First-principles data

Q: What does EAM (force field) give for PtPd2Cu9 (space group I4/mmm, tetragonal) (I4/mmm ordering, 67% unlike pairs)?
A: The transverse speed of sound in a polycrystal is 1.880 km/s and the elastic Debye temperature is 272.2 K.

Task: estimate the LDA result for SrGeF (space group R-3m, rhombohedral).
Answer: transverse speed of sound in a polycrystal 2.833 km/s and elastic Debye temperature 346.5 K

Task: estimate the r2SCAN result for Ga2STe2 (space group Imm2, orthorhombic).
Answer: transverse speed of sound in a polycrystal 1.960 km/s and elastic Debye temperature 209.6 K

Task: estimate the PET-OMat-S (machine-learned potential) result for Zn2Cd2S2SeTe (space group Aem2, orthorhombic).
Answer: transverse speed of sound in a polycrystal 2.037 km/s and elastic Debye temperature 228.7 K

Task: estimate the PBEsol result for CaLaAlSn (space group Amm2, orthorhombic) (fixed CaLaGaSn cell).
Answer: transverse speed of sound in a polycrystal 2.454 km/s and elastic Debye temperature 266.9 K

Q: What does MACE-MPA-0 (machine-learned potential) give for IrAlO4 (space group Pmmm, orthorhombic) (Pmmm ordering, 50% unlike pairs)?
A: The transverse speed of sound in a polycrystal is 3.253 km/s and the elastic Debye temperature is 499.4 K.

Task: estimate the PET-OMat-S (machine-learned potential) result for W2Rh2CoAl5 (space group P-1, triclinic) (P-1 site ordering).
Answer: transverse speed of sound in a polycrystal 2.842 km/s and elastic Debye temperature 391.6 K

Q: What does PBEsol give for Ru2FeNiAl4 (space group P4mm, tetragonal)?
A: The transverse speed of sound in a polycrystal is 3.925 km/s and the elastic Debye temperature is 561.1 K.

Q: What does MACE-MPA-0 (machine-learned potential) give for Na2GaI3 (space group C2/c)?
A: The transverse speed of sound in a polycrystal is 1.407 km/s and the elastic Debye temperature is 141.8 K.

Q: What does SevenNet-0 (machine-learned potential) give for Cu2AlBS4 (space group Aem2, orthorhombic)?
A: The transverse speed of sound in a polycrystal is 2.933 km/s and the elastic Debye temperature is 385.3 K.

Task: estimate the MACE-MPA-0 (machine-learned potential) result for InGaBi2 (space group Ama2, orthorhombic).
Answer: transverse speed of sound in a polycrystal 1.321 km/s and elastic Debye temperature 134.1 K

Task: estimate the MACE-MPA-0 (machine-learned potential) result for La4Ge2SSe (space group Imma, orthorhombic) (Imma ordering, 62% unlike pairs).
Answer: transverse speed of sound in a polycrystal 2.321 km/s and elastic Debye temperature 250.5 K